We ran HSE06 on CoTe (cobalt telluride) in P6_3/mmc, No. 194 (remark: without LO-TO splitting) and found that its highest zone-center phonon is 251 cm-1. When B20 RuGe (-1% uniaxial strain parallel to [111]) is calculated with PBEsol (remark: without LO-TO splitting), the highest zone-center phonon is 308 cm-1.